Simulation summary

We ran DFT (PBEsol) on Nb$_{3}$Ta$_{3}$CN$_{2}$ [P3m1, No. 156] (-1.5% biaxial strain in the (0001) plane) and found that its out-of-plane strain ε$_{⊥}$ for the (0001) orientation is 1.295 %.